amorphous InGaZnO4 (cooled at 3 K/ps), O atom (bonded to 2 Ga and 1 Zn; 2.63 Å from the defect) at interstitial H (charge -1; as a hydroxyl; nearest metals Zn at 2.3 Å, Zn at 2.6 Å, Zn at 2.6 Å, In at 2.7 Å and Zn at 2.9 Å) by HSE06 on r2SCAN geometries (remark: such values missed their lab check; a learned potential made the glass; metals trap two of the electrons, and in HSE06 such forms are almost never as stable as charge +1; includes a lasting rearrangement of the glass) → electric quadrupole coupling constant C_Q of the O-17 nucleus 5.25 MHz